(11$\bar{2}$0)-oriented GaPtSr surface (P$\bar{6}$m2, #187), d$_{slab}$ = 6.5 Å by MGGAC -> work function 3.26 eV
(10$\bar{1}$1)-oriented Sn$_6$GaIn$_8$ surface (R$\bar{3}$, #148), d$_{slab}$ = 13.6 Å by HISS -> work function 4.12 eV
Zr3RhN (Cmcm), (110) surface, 6.2 Å film by r²SCAN+SOC -> work function 3.00 eV
BaZnIn (C2/m), (010) surface, 10.0 Å film by DFT-LDA -> work function 2.58 eV
(11$\bar{2}$0)-oriented SnAuNiSb surface (P3m1, #156), d$_{slab}$ = 4.1 Å by r2SCAN meta-GGA (remark: doubtful) -> work function 4.38 eV
(10$\bar{1}$0)-oriented Bi$_2$Ca$_3$Sb surface (P6$_3$/mcm, #193), d$_{slab}$ = 7.2 Å by SCAN+rVV10 (remark: doubtful) -> work function 3.57 eV
(001)-oriented WTa$_2$C$_3$ surface (I4/mmm, #139), d$_{slab}$ = 13.2 Å by HSE03 (remark: doubtful) -> work function 3.83 eV
(110)-oriented Al$_2$InIr$_3$ surface (P4/mmm, #123), d$_{slab}$ = 6.3 Å by r2SCAN meta-GGA -> work function 4.90 eV